First-principles data

formula & symmetry & system & theory & remark & result \\
\hline
HfZrO4 & Pc & Mg on Hf's site next to Ti on Hf's site, polar orthorhombic phase, Hf and Zr in alternate (001) planes, charge -1, spin 1/2, about C1 symmetry, nucleus: Ti with 7 O at 1.78 to 2.57 Å, part of the defect, 3.8 Å from the atom with the most spin & r²SCAN on HSE06 geometries & transition-metal guests' couplings missed their lab check; this charge is never the stable one; in a test radical the isotropic part was over 25% off the all-electron value & isotropic part of the ⁴⁷Ti hyperfine tensor 0.34 MHz; dipolar hyperfine constant T for ⁴⁷Ti (A∥ = a_iso + 2T) -0.06 MHz \\
baddeleyite (ZrO₂) & - & Ti_Zr-Ge_Zr complex, charge +1, spin 1/2, about C1 symmetry, nucleus: Ti with 7 O at 1.84 to 2.44 Å, part of the defect, 2.02 Å from the atom with the most spin & r²SCAN on HSE06 geometries & transition-metal guests' couplings missed their lab check; a lower, rearranged state exists; in a test radical the isotropic part was over 25% off the all-electron value & isotropic part of the ⁴⁷Ti hyperfine tensor 5.60 MHz; dipolar hyperfine constant T for ⁴⁷Ti (A∥ = a_iso + 2T) -0.28 MHz \\
rutile TiO₂ & P4₂/mnm, No. 136 & Hᵢ-Ga_Ti complex, charge -1, spin 1/2, about C1 symmetry, nucleus: Ti with 6 O at 1.95 to 2.04 Å, with the most spin & DD-PBE0 on HSE06 geometries & hardly checked against measurements for such a metal; much of the isotropic part may be the PAW potential's error; the orbital term is left out, and may be large & isotropic part of the ⁴⁷Ti hyperfine tensor 21.7 MHz \\
HfSiO4 & I41/amd & Ti on Hf's site, charge -2, spin 1, about Cs symmetry, nucleus: Ti with 8 O at 2.12 to 2.71 Å, part of the defect and with the most spin & PBEsol on HSE06 geometries & transition-metal guests' couplings missed their lab check; much of the isotropic part may be the PAW potential's error; the orbital term is left out, and may be large & isotropic part of the ⁴⁷Ti hyperfine tensor 32.7 MHz \\